First-principles data

[r²SCAN] BeMgGeO4 [I-4]: calculated band gap Eg = 4.67 eV
[HSE06] CoLi2F4 [C2/m]: calculated band gap Eg = 4.93 eV
[HSE06] AuRbBr2 [R-3m]: calculated band gap Eg = 4.48 eV
[r²SCAN] NbBaF6 [C2/m]: calculated band gap Eg = 0.75 eV
[r2SCAN+rVV10] IrS2H [R3m]: calculated band gap Eg = 1.57 eV
[HSE06] CrLuPoO6 [P-31c]: calculated band gap Eg = 1.80 eV
[HSE06] TiSbO3Cl [C2/m]: calculated band gap Eg = 2.75 eV
[r²SCAN] Sn2In6Ag [C2/m]: calculated band gap Eg = 0.00 eV
[GW (G₀W₀@r2SCAN)] TaCu3Te2Se2 [Cmm2]: calculated band gap Eg = 1.88 eV
[r²SCAN] Mn2Co2Ir2GaSi [P-4m2]: calculated band gap Eg = 0.00 eV
[HSE06] Na2BaHgF8 [P2/m]: calculated band gap Eg = 1.15 eV
[r2SCAN+rVV10] C17H16O2S [P-1]: calculated band gap Eg = 3.17 eV
[r²SCAN] LaLiS2 [P21/c]: calculated band gap Eg = 2.33 eV
[HSE06] C16H12Cl2N2S3 [C2/c]: calculated band gap Eg = 3.76 eV
[HSE06] CH3O3PPb [R-3]: calculated band gap Eg = 5.30 eV
[HSE06] Rb2KCoF6 [C2/m]: calculated band gap Eg = 4.20 eV
[HSE06] C6H18B3Cl6N3Si3 [R3c]: calculated band gap Eg = 6.72 eV
[HSE06] C12H12Cl2CoN2 [P-1]: calculated band gap Eg = 4.11 eV
[HSE06] Tl2H2S [C2/m]: calculated band gap Eg = 1.61 eV
[HSE06] TiGe2O6 [C2/c]: calculated band gap Eg = 5.13 eV
[HSE06] Sn2PtRhLa [P4/nmm]: calculated band gap Eg = 0.00 eV
[r²SCAN] ZnIr4Nb3 [P4/mmm]: calculated band gap Eg = 0.00 eV
[HSE06] V4MnCu3O14 [P1]: calculated band gap Eg = 2.10 eV
[HSE06] Lu2O4 [C2/m]: calculated band gap Eg = 5.93 eV